HSE06 predicts that the magnesium mercury zinc selenide Mg2HgZn2Se5 (space group I-4m2) has a computed energy band gap of 1.9 eV. HSE06 gives the Ta-Cr-Ru compound Ta2Cr3Ru (space group R-3m) (remark: doubtful: it includes the strain energy of another functional's geometry) an E_form of 0.4 eV/atom. SevenNet-l3i5 (machine-learned potential) predicts that the strontium hafnium manganese oxide Sr3HfMn2O9 (space group P-3m1) has a modulus of rigidity (Hill average) of 87.32 GPa, an E_Hill of 214.9 GPa, a VRH Poisson's ratio of 0.230, a polycrystalline P-wave velocity of 6.330 km s⁻¹, a vt (polycrystal) of 3.747 km s⁻¹ and a θD^el of 534.2 K. rigid-ion Morse (force field) gives Mg4SiGeO8 (space group F-43m) a volume of 10 Å3/atom. PBEsol predicts that the Pt-In compound Pt7In (space group Fm-3m) (remark: doubtful) has a density of states N(E) averaged over approximately EF ± 0.2 eV of 1.105 states/eV per atom. HSE06+BSE gives MgTl2CdF6 (space group P4/mmm) (at 3 GPa) a n_BSE(589 nm) of 1.937. OFR2 predicts that the Ta-Au compound TaAu (space group Cmme) has a volume of 17 Å3/atom. vdW-DF-cx gives CsSnSbBr6 (space group P312) a computed direct band gap of 2.462 eV. PET-OMat-S (machine-learned potential) gives ZrTiFe2Ir2In2 (space group P-4m2) a K0 of 159 GPa. PET-OMat-S (machine-learned potential) predicts that the cesium rubidium thallium iodide Cs2RbTl3I6 (space group C2/m) (-1.2% (001) biaxial strain) has an energy relative to the unstrained structure of 0.582 meV atom⁻¹ and a mean in-plane normal stress in the tension-positive convention of -0.146 GPa. HSE06+D3 predicts that C8H9NOS (space group P-1) (at 3 GPa) has a lattice parameter a of 5.402 Å, a b of 7.823 Å, a c of 8.999 Å, a mass per unit volume of 1.637 g/cc, a mean nearest-neighbour distance of 1.144 Å and a d_min(S–first shell) of 1.661 Å. PET-OMat-S (machine-learned potential) gives the Ce-Pt-Ga compound CePtGa2 (space group Cmcm) an E_form of -0.9 eV/atom. SCAN predicts that KAlS2 (space group C2) (remark: doubtful) has a hole conductivity effective mass (directional harmonic mean) of 2.522 m_e. Measurements on Nb2O5 (α) find an electron mass of 4 m_e (oxygen-deficient, n-type, Seebeck effect). r2SCAN gives R-Nb2O5 (-2% (010) biaxial strain) a me* of 0.59 m_e. LDA predicts that the Fe-Co-Rh compound Fe5CoRh2 (space group I4/mmm) has a volume of 12 Å3/atom. WC gives the Ti-In-Bi compound Ti6InBi (space group Pm-3) a computed energy band gap of 0.0 eV.